Simulation summary

Compound, Symmetry, Method, Remark, Mixing enthalpy with respect to Ibam SiS2 and Ibam SiTe2 [meV/atom]
Si2Te3S, P1, HSE06+D3(BJ), doubtful: the cell and its end members may not have kept one structure, 31.65